Simulation summary

rev-vdW-DF2//r²SCAN+rVV10 predicts that the reaction FC6H4NH2* → FC6H4NH2 at a full inhibitor layer of FC6H4NH2 (bound by FC6H4NH2 + OH* → C6H5NF* + H2O; 3.3 per nm²) on amorphous HfO2 with 6.7 OH per nm² (1.19 nm² cell) (remark: r2SCAN+rVV10 missed its lab check on layers' densities and losses; one patch of a glass that a learned potential made; the saddle may be that of another motion) has an activation barrier of 0.35 eV.
transition-state theory on rev-vdW-DF2//r²SCAN+rVV10 gives the reaction [C4H6O2]H* + RuO4 → [C4H6O2]ORuO2(OH)* at a full inhibitor layer of butanoic acid (bound by nPrCOOH → C4H7O2* + ½ H2; 5.6 per nm²) on pristine TiN(100) (lateral cell area 1.78 nm², under 10 Pa of gas) (remark: not checked against measurements; an unconfirmed saddle; each molecule is taken to wait as the bound ion; its electronic state is in doubt; the adsorbed precursor is ionized, so this holds only at about one per cell; with estimated vibrations) a Arrhenius activation energy of the reaction from the adsorbed state (250 °C) of 1.44 eV, a log10 of the rate constant of the reaction from the adsorbed state in s⁻¹ (250 °C) of -3.1 and a log10 of the forward rate per site in s⁻¹, ignoring the reverse reaction (250 °C) of -5.8.
r²SCAN+rVV10 gives tricarbonyl(1,3-cyclohexadiene)ruthenium adsorbed on bare Ru(0001) (1.01 nm² cell) a shortest distance from the molecule's Ru to the surface's Ru of 2.76 Å.
transition-state theory on rev-vdW-DF2//r²SCAN+rVV10 gives HfI4 adsorbed on a full inhibitor layer of pyridine (bound by pyridine → C5H4N* + ½ H2; 4.7 per nm²), less one molecule per cell, on clean W(110) (lateral cell area 1.48 nm², under 10 Pa of gas) (remark: not checked against measurements; it binds more strongly between the inhibitors; with estimated vibrations) a log10 of the equilibrium fractional coverage by the intact molecule, ignoring reactions (250 °C) of -6.6.
transition-state theory on rev-vdW-DF2//r²SCAN+rVV10 predicts that tris(tert-butoxy)(hydroxy)silane adsorbed on bare Cu(111) (1.48 nm² cell, gas at 10 Pa) (remark: this method missed its lab check on desorption) has a log10 of the equilibrium fractional coverage by the intact molecule, ignoring reactions (250 °C) of -5.7.
ωB97M-V//r²SCAN+rVV10 gives the reaction [C7H5O2]* + MoO2Cl2 → Cl* + [C7H5O2]MoO2Cl at a full inhibitor layer of benzoic acid (bound by PhCOOH + OH* → C7H5O2* + H2O; 3.4 per nm²) on a-SiO2 with a surface OH coverage of 4.1 per nm² (slab cell with a surface area of 1.45 nm²) (remark: not checked against measurements; one patch of a glass that a learned potential made; the by-product is still bonded; the slab has a lower form) a reaction energy (from the separated reactants to an intermediate that still holds the by-product) of 0.44 eV.